First-principles data

Task: estimate the optB88-vdW//rev-vdW-DF2 result for the reaction COOH* → CO* + OH* on Al-terminated γ-TiAl(110) (remark: not checked against measurements).
Answer: reaction energy (each species adsorbed separately) -1.43 eV

Q: What does r2SCAN ΔSCF give for an In atom (neighbours O at 2.00, 2.06, 2.08 and 2.12 Å; nearest metal Ga at 3.15 Å; 2.1 Å from the defect) at an O vacancy (charge +2; the missing O was bonded to 3 In and 1 Zn; nearest metals In at 2.1 Å, Zn at 2.1 Å, In at 2.3 Å, In at 2.7 Å and In at 3.3 Å) in amorphous oxide with a metal composition of In:Ga:Zn = 2:1:2 (remark: not checked against measurements; a learned potential made the glass; without the cell's charged background, about 0.2 eV higher per unit of positive charge)?
A: The core-level In 3d binding-energy shift (relative to its element's mean in the defect-free film) is 0.56 eV.